{"compound": "BaAg2PbSi", "space_group": "I4mm", "method": "HSE06", "N(E) within ~0.2 eV of EF [states/eV per atom]": 0.312}
{"compound": "BiVCl₆", "space_group": "R-3", "system": "+2% [0001] uniaxial strain, lateral dimensions fixed", "method": "LDA", "N(E) within ~0.2 eV of EF [states/eV per atom]": 0.747, "spin polarisation near the Fermi level [%]": 100, "highest spin magnetic moment among all atomic sites [Bohr magnetons]": 1.750, "E_strain [meV per atom]": 2.011, "uniaxial stress (tension positive) [GPa]": 1.336}
{"compound": "Co₄Ni₃Cu", "space_group": "P2/m", "system": "uniaxial strain ∥ [010]: -2%", "method": "PBEsol", "N(E) within ~0.2 eV of EF [states/eV per atom]": 1.032, "spin polarisation near the Fermi level [%]": -69.58, "highest spin magnetic moment among all atomic sites [Bohr magnetons]": 1.688, "E_strain [meV per atom]": 4.567, "uniaxial stress (tension positive) [GPa]": -7.244}
{"compound": "HfVS₃Te", "space_group": "P3m1", "system": "ε_biax = -3% in the (0001) plane", "method": "rev-vdW-DF2", "N(E) within ~0.2 eV of EF [states/eV per atom]": 0.386, "spin polarisation near the Fermi level [%]": 9.27, "highest spin magnetic moment among all atomic sites [Bohr magnetons]": 0.916, "E_strain [meV per atom]": 17.24, "⟨σ∥⟩ (tension positive) [GPa]": -4.339}
{"compound": "MgLaFe2Sb2", "space_group": "P-3m1", "method": "MS0", "N(E) within ~0.2 eV of EF [states/eV per atom]": 0.915, "spin polarisation near the Fermi level [%]": -64.08, "highest spin magnetic moment among all atomic sites [Bohr magnetons]": 2.256}
{"compound": "D1a WNi₄", "system": "(110)-plane biaxial strain: +3%, cell clamped out of plane", "method": "OFR2", "N(E) within ~0.2 eV of EF [states/eV per atom]": 1.025}
{"compound": "MgRuCuZn", "space_group": "Pmmm", "method": "LDA", "N(E) within ~0.2 eV of EF [states/eV per atom]": 0.423, "avg. Fermi velocity vF [10⁵ m/s]": 4.360}
{"compound": "Fe6CoPt2Mn", "space_group": "P4mm", "method": "PBEsol", "N(E) within ~0.2 eV of EF [states/eV per atom]": 0.954, "spin polarisation near the Fermi level [%]": -14.12, "highest spin magnetic moment among all atomic sites [Bohr magnetons]": 2.916}
{"compound": "Sc6In2ON", "space_group": "P4/mmm", "method": "MS1", "N(E) within ~0.2 eV of EF [states/eV per atom]": 0.583}
{"compound": "NbWMoS₆", "space_group": "P3m1", "system": "+3% [11-20] uniaxial strain, lateral dimensions fixed", "method": "r²SCAN+D3(BJ)", "N(E) within ~0.2 eV of EF [states/eV per atom]": 0.301, "E_strain [meV per atom]": 10.73, "uniaxial stress (tension positive) [GPa]": 6.049}
{"compound": "Sc₄NiPd₂Zn", "space_group": "R-3m", "method": "PBEsol", "N(E) within ~0.2 eV of EF [states/eV per atom]": 0.741, "G_VRH [GPa]": 34.41, "E_VRH [GPa]": 93.61, "elastic stiffness c11 [GPa]": 165.6, "elastic stiffness c12 [GPa]": 89.75, "elastic stiffness c13 [GPa]": 80.14}
{"compound": "Sc3CoGa3Ge2", "space_group": "P-62m", "method": "PBEsol", "N(E) within ~0.2 eV of EF [states/eV per atom]": 0.304, "G_VRH [GPa]": 76.76, "E_VRH [GPa]": 186.2, "elastic stiffness c11 [GPa]": 191.9, "elastic stiffness c12 [GPa]": 60.23, "elastic stiffness c13 [GPa]": 67.00}
{"compound": "VMn₂Sn", "space_group": "P4/mmm", "method": "LDA", "remark": "doubtful", "N(E) within ~0.2 eV of EF [states/eV per atom]": 0.866, "avg. Fermi velocity vF [10⁵ m/s]": 2.539, "spin polarisation near the Fermi level [%]": -20.63, "highest spin magnetic moment among all atomic sites [Bohr magnetons]": 1.624}
{"compound": "orthorhombic Ti₃Sn", "system": "ε_biax = -1.5% in the (001) plane", "method": "LDA", "N(E) within ~0.2 eV of EF [states/eV per atom]": 0.976}
{"compound": "ScIr₂In", "space_group": "Fm-3m", "method": "SCAN", "N(E) within ~0.2 eV of EF [states/eV per atom]": 0.155, "avg. Fermi velocity vF [10⁵ m/s]": 4.092}
{"compound": "Hf₂MoPb", "space_group": "P4/mmm", "method": "revTPSS", "N(E) within ~0.2 eV of EF [states/eV per atom]": 0.469, "avg. Fermi velocity vF [10⁵ m/s]": 4.437}